layered hexagonal AlN alloyed with Y (16.7% of the cation sublattice), flat layers imposed (no applied stress, one SQS realization with cell contents Al₄₀Y₈N₄₈) was studied in HSE06 on r²SCAN+rVV10 geometries (remark: this method missed its lab check), where its calculated band gap E_g (counting any defect levels) equals 3.29 eV.
tetragonal (P42/nmc) Hf0.5Zr0.5O2 with Mg on 9.38% of the cation sites and compensating vacancies on 4.69% of the O sites (stress-free, one quasi-random Zr15Hf14Mg3O61 cell) was studied in HSE06 on r²SCAN+rVV10 geometries (remark: not checked against measurements), where its calculated band gap E_g (counting any defect levels) equals 5.47 eV.